Simulation summary

## Np2Ni2In (space group P4/mbm)
HSEsol results
remark: not the ground state
net spin moment: 1.58 μ_B/atom

## SrHgO2, (11-20) thin film, about 12 Å thick, with Mg for the outermost Hg
HSEsol results
calculated band gap Eg: 3.47 eV

## Al4B4N7P (space group Pm)
DFT (r2SCAN) results
density of states within about 0.4 eV of the Fermi energy: 0.097 states/eV per atom

## Ba3Ag4Sn2 (space group C2/m), (110) surface plane, 8.9 Å film
DFT (LDA) results
vacuum work function: 3.57 eV

## MoB (space group C2/c), zirconium replacing molybdenum, 1 in 14
optB86b-vdW results
density of states within about 0.4 eV of the Fermi energy: 0.430 states/eV per atom

## AuBi (space group Fm-3m), (110) surface plane, 18.6 Å film
HISS+SOC results
vacuum work function: 4.52 eV

## BaRhIrSn2 (space group P4/nmm)
DFT (PBEsol) results
lowest q = 0 optical phonon frequency ν_opt (minus sign if imaginary): 48.40 cm-1

## NiAs-type ScTe (space group P63/mmc), W substituting for Sc, 25% W
HSE12s results
density of states within about 0.4 eV of the Fermi energy: 0.533 states/eV per atom